DFT results

compound  system  theory  remark  φ (coverage 11.2 nm⁻²) [eV]  average Bader charge per adsorbate at a coverage of 11.2 nm⁻² [e]
layer of Cl adatoms on the (100) surface of Rh  supercell area of 1.16 nm²  rev-vdW-DF2  lies above a mixture of thinner and denser layers in rev-vdW-DF2  5.56  -0.31